rev-vdW-DF2 predicts that the band of the twist of CH2 bonded to two C (mixed with the twist of CH2 bonded to C and N; the higher in wavenumber of 2 such; one mode per cell) at the reacting site after the step O-H* + SiMe3(NC4H8) → O-SiMe2(NC4H8)* + CH4 on amorphous SiO2 with 4.1 OH per nm² (1.5 nm² cell) (remark: not checked against measurements; one small patch, and a learned potential made the glass; the product may have lower forms) has an IR intensity per cell from the dynamic dipole normal to the surface of 10 km/mol.